Formula & Space group & Case & Theory & Remark & Result \\
\hline
RhPt2Cu5 & I4/mmm & - & vdW-DF3-opt1 & - & average DOS within approximately ±0.4 eV of the Fermi level 0.818 states/eV per atom \\
IrIn2O6 & Pnnm, no. 58 & (001) surface, thickness t = 13.1 Å & optB88-vdW & doubtful: it includes the strain energy of another functional's geometry & surface energy 1.46 J m⁻² \\
InGa3Al3Sb7 & Imm2, no. 44 & - & r2SCAN & - & a 4.393 Å; cell length b 4.396 Å; c 43.46 Å \\
Y4RuCu3 & P4/mmm, no. 123 & (110) surface, thickness t = 7.2 Å & r2SCAN+SOC & doubtful: it includes the strain energy of another functional's geometry & surface energy 1.29 J m⁻² \\
CrTe2I & C2/m, no. 12 & atomically thin sheet, 2 monolayers & HISS & - & maximum atom-resolved spin moment 3.519 μ_B \\
La2Pt3Zn2 & P21/m, no. 11 & neutral lanthanum interstitial (La(i)), 28 atoms per supercell & PBEsol & - & average DOS within approximately ±0.4 eV of the Fermi level 0.534 states/eV per atom \\
Sc4RuCu2Ga & R-3m, no. 166 & neutral gallium-site vacancy (V(Ga)), 32 atoms per supercell & HSE06 & - & average DOS within approximately ±0.4 eV of the Fermi level 0.491 states/eV per atom \\
VNbO4 & C2/m & (001) surface, 18.7 Å film & r2SCAN & - & net magnetization 0.33 Bohr magnetons per atom \\
RhPtGe & F-43m & (110) surface, 8.1 Å film & HSE06 & - & work function 4.98 eV \\
Mg5Pt2 & P-1, no. 2 & neutral magnesium-site vacancy (V(Mg)) (next to 5 Mg and 3 Pt), platinum-rich, 28 atoms/cell & LAK & doubtful: it includes the strain energy of another functional's geometry & E_f 0.18 eV \\
Co2AgCu & I4/mmm, no. 139 & (100) surface, thickness t = 5.3 Å & HSE06 & doubtful & work function 4.10 eV \\
Pd4In3Al & R3, no. 146 & substitutional zinc impurity at the indium site (Zn(In)), 1 of 12 replaced & HSE06 & - & average DOS within approximately ±0.4 eV of the Fermi level 0.291 states/eV per atom \\